{"formula": "GaBNP", "sg": "P3m1", "case": "at 5 GPa", "xc": "PBE", "bulk modulus [GPa]": 176}